Calculated properties

| Compound | Space group | Case | experiment | Functional | Remark | Result |
|---|---|---|---|---|---|---|
| Na2ZrCl6 | R-3, no. 148 | 2D sheet, N = 2 layers | - | rVV10 | - | cleavage energy Ecl 0.21 J/m2 |
| BaLaZn4 | P6/mmm | - | - | PET-OMAD-S (machine-learned potential) | - | Voigt–Reuss–Hill shear modulus 16.72 GPa; isotropic Young's modulus in the Voigt–Reuss–Hill (VRH) scheme 44.16 GPa; elastic tensor component C11 82.05 GPa; elastic tensor component C12 32.88 GPa; elastic tensor component C13 21.06 GPa; elastic tensor component C33 61.76 GPa |
| YScAg4 | Cmmm, no. 65 | (100)-oriented surface, film thickness 7.6 Å | - | PBEsol | - | N(E) within ~0.2 eV of EF 0.743 states/eV per atom |
| CuTa2O6 | P-1, no. 2 | (001)-oriented surface, film thickness 11.9 Å | - | rMS-RPBEl | not the ground state | electron affinity χ 3.72 eV |
| CaCu2O3 | Pmmn, no. 59 | Sr on the Ca site (Sr_{Ca}), 1 out of 8 | - | r²SCAN | - | substitution energy E_sub 0.34 eV |
| YbNi2B2C | I4/mmm | (100) surface, 5.2 Å film | bulk YbNi2B2C (I4/mmm): band gap 0 eV (a metal, no gap) | HSE06 | - | calculated band gap 0.00 eV |
| SrCa2Zn2Ga2 | R-3m, no. 166 | (11-20)-oriented surface, film thickness 11.2 Å | - | HSE06 | - | N(E) within ~0.2 eV of EF 0.385 states/eV per atom |
| Zn4SeS2Te | I-4, no. 82 | - | - | r2SCAN-L | - | atomic volume 22.4 Å³ per atom |